NH2* dissociation to NH* + H* at the (100) surface of iridium by r2SCAN+rVV10//rev-vdW-DF2 (remark: not checked against measurements) -> ΔEr (each adsorbed species calculated separately) 0.10 eV
the reaction Rh(cyclo[CCH2CH2CHCHCH2CH2CH])(EtCp)* → Rh(EtCp)* + cyclo[CCH2CH2CHCHCH2CH2CH]* on Rh(100) by r2SCAN+rVV10//rev-vdW-DF2 (remark: this method puts whole depositions too far uphill; an adsorbate's ring lies on the surface, and has nearly left its metal) -> ΔEr (each adsorbed species calculated separately) -0.14 eV
dissociation of adsorbed CH2CH into adsorbed CH2 and CH on the Al-terminated (110) surface of D0₂₃ ZrAl3 by r2SCAN+rVV10//rev-vdW-DF2 (remark: not checked against measurements) -> ΔEr (each adsorbed species calculated separately) -0.58 eV
compacted SiO2 glass, reaction Si-O + H2 → Si-H + H-O of one molecule with one Si-O bond, avg. over 3 typical bond sites by PBE0-D3(BJ) on r2SCAN+rVV10 geometries (remark: the same calculation in r2SCAN+rVV10 missed its lab check on reaction energies; the glass is a bond-switching model) -> overall reaction energy from the free gas molecule and guest-free glass to the product (negative if downhill) 1.78 eV